DFT results

Calculations on Ge3Hf5 (No. 193) ((10-10)-plane biaxial strain: -1%) with r²SCAN yield an electronic DOS in a window of about ±0.4 eV centered on the Fermi energy of 0.439 states/eV per atom, an E_strained − E_unstrained of 3.561 meV atom⁻¹ and a mean in-plane stress σ∥ (positive = tensile) of -2.959 GPa.